Q: What does r2SCAN give for the (11-23) facet of LiNbO3-type TiNiO3?
A: The surface energy is 1.61 J/m².

Task: estimate the r2SCAN result for the (211) facet of Ca2AuP (calcium gold phosphide) (#225).
Answer: surface energy 0.70 J/m²

Q: What does r2SCAN give for the (0001) facet of Co2Sn3Se3 (cobalt tin selenide) (#148) (treated as non-magnetic)?
A: The surface energy is 0.96 J/m².

Task: estimate the r²SCAN+rVV10 result for the (021) facet of BaZnO2 (barium zinc oxide) (#61).
Answer: surface energy 0.80 J/m²

Task: estimate the r2SCAN result for the (10-12) facet of TaBeSi (tantalum beryllium silicide) (#194).
Answer: surface energy 1.31 J/m²

Task: estimate the PBEsol result for the (40-1) facet of Ni5CoS4 (nickel cobalt sulfide) (#5) (treated as non-magnetic).
Answer: surface energy 1.01 J/m²

Q: What does r2SCAN give for the (100) surface of LuY6SbSe7 (F-43m)?
A: The surface energy is 0.53 J/m².

Task: estimate the r2SCAN result for the (501) facet of Pt-Zn-Ga compound Pt5Zn4Ga (#47).
Answer: surface energy 1.32 J/m²

Q: What does r²SCAN+rVV10 give for the (011) surface of TeO2 (Pbca)?
A: The surface energy is 0.39 J/m².

Task: estimate the r2SCAN result for the (100) surface of Li2Ti3Pd2AuIn2Al (I-4m2).
Answer: surface energy 1.66 J/m²

Task: estimate the r2SCAN result for the (101) surface of Li3NiIr5Zn (Cm) (no spin).
Answer: surface energy 1.93 J/m²

Task: estimate the r2SCAN result for the (01-11) facet of ReB3 (rhenium boride) (#164).
Answer: surface energy 3.33 J/m²